* monoclinic zirconium dioxide, Pd replacing Zr (Pd$_{Zr}$), spin state with total moment 0 μB for defect charge 0 and 1 μB for defect charge -1: HISS (remark: such values missed their lab check) Franck–Condon relaxation energy in charge state 0 after a vertical transition from charge state -1 1.33 eV, electron–phonon coupling strength (Huang–Rhys factor) in charge state 0, from the geometry of charge state -1 24, 1D effective phonon energy ħΩ, charge 0, 0/-1 CCD 51 meV, Franck–Condon relaxation energy in charge state -1 after a vertical transition from charge state 0 1.40 eV, electron–phonon coupling strength (Huang–Rhys factor) in charge state -1, from the geometry of charge state 0 28, 1D effective phonon energy ħΩ, charge -1, 0/-1 CCD 46 meV
* cubic gallium phosphide, H interstitial (H$_{i}$), total magnetization (μB): 0 for q = +1, 1 for q = 0, metastable minimum for q = +1: r²SCAN (remark: one charge is never the lowest (negative U); such values missed their lab check) Franck–Condon relaxation energy in charge state +1 after a vertical transition from charge state 0 0.34 eV, electron–phonon coupling strength (Huang–Rhys factor) in charge state +1, from the geometry of charge state 0 20, 1D effective phonon energy ħΩ, charge +1, +1/0 CCD 16 meV, Franck–Condon relaxation energy in charge state 0 after a vertical transition from charge state +1 0.36 eV, electron–phonon coupling strength (Huang–Rhys factor) in charge state 0, from the geometry of charge state +1 20, 1D effective phonon energy ħΩ, charge 0, +1/0 CCD 17 meV